{"formula": "AlGa2As3", "sg": "P-4m2, tetragonal", "case": "+1.5% (110) biaxial strain", "xc": "DFT (PBEsol)", "volume [Å3/atom]": 23.4}